{"compound": "amorphous indium gallium oxide with an atomic In:Ga ratio of 1:2", "system": "Ga atom (bonded to 5 O; to 4 O without the defect; 2.60 Å from the defect) at interstitial H (charge +1; as a hydroxyl; nearest metals Ga at 2.5 Å, In at 2.6 Å, Ga at 2.6 Å, In at 2.7 Å and In at 2.9 Å)", "method": "LAK on r2SCAN geometries", "remark": "such values missed their lab check; a learned potential made the glass", "quadrupole interaction constant C_Q of the ⁷¹Ga nucleus [MHz]": 18.0}
{"compound": "amorphous multicomponent oxide with In, Ga and Zn cations in a mole ratio of 1:4:1", "system": "Ga atom (bonded to 5 O at 1.87 to 2.02 Å), defect-free, melt-quenched sample 6", "method": "r2SCAN", "remark": "such values missed their lab check; a learned potential made the glass", "quadrupole interaction constant C_Q of the ⁷¹Ga nucleus [MHz]": -14.5, "EFG asymmetry parameter η": 0.87}
{"compound": "amorphous gallium zinc oxide with an atomic Ga:Zn ratio of 5:1", "system": "Ga atom (bonded to 4 O at 1.83 to 1.90 Å) (the 3rd highest in coupling of 3 such), defect-free, melt-quenched sample 7", "method": "HSE06 on r2SCAN geometries", "remark": "such values missed their lab check; a learned potential made the glass", "quadrupole interaction constant C_Q of the ⁷¹Ga nucleus [MHz]": -18.4}